First-principles data

According to HSE06 on r2SCAN geometries, a recoiling N atom in AlN (P63mc) (wurtzite structure, bonded to 4 Al, 192-atom cell at 0 K, kicked about 3° off [11-20], 38° from pointing at a bonded neighbour, on a line that passes 0.2 Å from the N atom 3.1 Å ahead, one trajectory after a recoil of 20.6 eV) (remark: not checked against measurements) has a maximum potential energy along the trajectory relative to the perfect crystal of 16.61 eV.